First-principles data

| Formula | Space group | System | Method | Magnetic moment [μB/atom] |
|---|---|---|---|---|
| intermetallic Fe2Co3Au3 | No. 47 | at 4 gigapascals | DFT (PBE) | 1.37 |